DFT results

1. α-cristobalite SiO2(101) with a single-silanol density of 4.9 nm⁻², band of the O-H stretch of weakly hydrogen-bonded OH bonded to Si (the higher in wavenumber of 2 such; 3 modes per cell) at the reacting site before the step O-H* + Hf(OMe)4 → O-Hf(OMe)3* + MeOH, 1.6 nm² cell: rev-vdW-DF2 mean length of the bonds involved in the stretch 0.976 Å